Within r²SCAN, the 12 Zn atoms in amorphous In-Ga-Zn oxide (In:Ga:Zn = 4:1:1) (defect-free, quenched sample 3) (remark: not checked against measurements; a learned potential made the glass) is found to have a Zn 1s XPS binding energy shift from the all-Zn average (initial-state approximation, mean of the 9 sites coordinated to 4 O) of 0.01 eV and a Zn 1s XPS binding energy shift from the all-Zn average (initial-state approximation, mean of the 3 sites coordinated to 5 O) of -0.03 eV.

The 36 Zn atoms in non-crystalline In-Zn oxide of metal composition In:Zn = 1:1 (quenched, defect-free, sample ID 4) was studied in r²SCAN (remark: not checked against measurements; a learned potential made the glass), where its Zn 1s XPS binding energy shift from the all-Zn average (initial-state approximation, mean of the 32 sites coordinated to 4 O) equals 0.00 eV and its Zn 1s XPS binding energy shift from the all-Zn average (initial-state approximation, mean of the 4 sites coordinated to 5 O) equals 0.04 eV.

Within r²SCAN, the 6 Zn atoms in amorphous In-Ga-Zn oxide (In:Ga:Zn = 10:1:1) (defect-free, quenched sample 1) (remark: not checked against measurements; a learned potential made the glass) is found to have a Zn 1s XPS binding energy shift from the all-Zn average (initial-state approximation, mean of the 4 sites coordinated to 4 O) of 0.09 eV.

The 24 Zn atoms in amorphous In-Ga-Zn oxide (In:Ga:Zn = 5:1:3) (defect-free, quenched sample 1) was studied in r²SCAN (remark: not checked against measurements; a learned potential made the glass), where its Zn 1s XPS binding energy shift from the all-Zn average (initial-state approximation, mean of the 17 sites coordinated to 4 O) equals 0.00 eV and its Zn 1s XPS binding energy shift from the all-Zn average (initial-state approximation, mean of the 5 sites coordinated to 5 O) equals -0.11 eV.

The 24 Zn atoms in a-InGaZnO4 (low density, 4.75 g/cc) (quenched, defect-free, sample ID 4) was studied in r²SCAN (remark: not checked against measurements; a learned potential made the glass), where its Zn 1s XPS binding energy shift from the all-Zn average (initial-state approximation, mean of the 22 sites coordinated to 4 O) equals -0.04 eV.

Within r²SCAN, the 48 Zn atoms in non-crystalline Ga-Zn oxide of metal composition Ga:Zn = 1:2 (quenched, defect-free, sample ID 1) (remark: not checked against measurements; a learned potential made the glass) is found to have a Zn 1s XPS binding energy shift from the all-Zn average (initial-state approximation, mean of the 41 sites coordinated to 4 O) of 0.03 eV and a Zn 1s XPS binding energy shift from the all-Zn average (initial-state approximation, mean of the 6 sites coordinated to 5 O) of -0.18 eV.

Within r²SCAN, the 14 Zn atoms in amorphous indium gallium zinc oxide with an atomic ratio of In:Ga:Zn = 2:2:1 (quenched, defect-free, sample ID 5) (remark: not checked against measurements; a learned potential made the glass) is found to have a Zn 1s XPS binding energy shift from the all-Zn average (initial-state approximation, mean of the 12 sites coordinated to 4 O) of 0.04 eV.

The 12 Zn atoms in amorphous In-Ga-Zn oxide (In:Ga:Zn = 1:4:1) (defect-free, quenched sample 2) was studied in r²SCAN (remark: not checked against measurements; a learned potential made the glass), where its Zn 1s XPS binding energy shift from the all-Zn average (initial-state approximation, mean of the 7 sites coordinated to 4 O) equals 0.04 eV and its Zn 1s XPS binding energy shift from the all-Zn average (initial-state approximation, mean of the 5 sites coordinated to 5 O) equals -0.05 eV.